- (10-14) MgCl2 surface, ligand transfer Cl* + BBr3 → Br* + BClBr2, which hands Br to a top Mg atom (originally bonded to 5 Cl), surface area of 1.56 nm² per cell: r2SCAN+rVV10 zero-point correction to the adsorption energy before reaction 0.02 eV, zero-point correction to the reaction energy (from the separated reactants to the separated products) 0.00 eV
- bare α-MoO3(010), ligand transfer O* + TaF5 → O-TaF4* + F*, which hands F to a top Mo atom (originally bonded to 6 O), 1.29 nm² cell: r2SCAN+rVV10 (remark: the slab may be too thin) zero-point correction to the adsorption energy before reaction 0.03 eV
- (101) face of α-cristobalite (SiO2) bearing 4.9 single silanols (≡Si–OH) per square nanometre, reaction O-SiH(NMe2)2* + OH → O-SiH(NMe2)(NMeCH2)* + H2O (hydrogen abstraction by a radical; following O-H* + SiH(NMe2)3 → O-SiH(NMe2)2* + HNMe2; the grafted Si is bonded to one O of the surface), in-plane supercell area of 1.63 nm²: r2SCAN+rVV10 (remark: an electron probably moves, or a bond changes, on adsorption; the surface has already gained unpaired spins) zero-point correction to the adsorption energy before reaction 0.17 eV
- NH2/NH-terminated β-Si3N4(0001) (6.0 and 6.0 nm⁻², respectively), reaction N-SiH2(NHtBu)* + N → N-SiH(NHtBu)* + NH (hydrogen abstraction by a radical; following N-H* + SiH2(NHtBu)2 → N-SiH2(NHtBu)* + tBuNH2; the grafted Si is bonded to one NH of the surface), in-plane supercell area of 1.50 nm²: r2SCAN+rVV10 (remark: no other adsorption site was searched) zero-point correction to the adsorption energy before reaction 0.01 eV
- Si(100)-2×1 with each dimer capped by one NH2 and one H and all NH2 aligned along one side of the row, etch step (*Si)2(*SiH)Si(NH2) + HBr(g) → (*Si)(*SiH)SiBr(NH2) + *SiH (HBr breaking the Si-Si back bond), simulation cell of 1.18 nm²: r2SCAN+rVV10 (remark: a proton is already shared or passed in the adsorbed state) zero-point correction to the adsorption energy before reaction 0.16 eV
- H-terminated InN(0001) apart from the reaction site, reaction GaCl3(g) + NH2* → NH(GaCl2)* + HCl(g) (exchange with a surface group; the two bonds swap partners) at a surface In atom, fractional H surface coverage 0.75, In-H at a neighbouring site, slab supercell with 1.30 nm² surface area per side: r2SCAN+rVV10 (remark: the surface rearranged as it relaxed) zero-point correction to the adsorption energy before reaction 0.04 eV
- AlN(10-10) with NH2 and H coadsorbed on all surface Al and N sites, respectively (one per site), reaction N-H* + ZrCl4 → N-ZrCl3* + HCl (first ligand exchange), in-plane supercell area of 0.93 nm²: r2SCAN+rVV10 zero-point correction to the adsorption energy before reaction 0.03 eV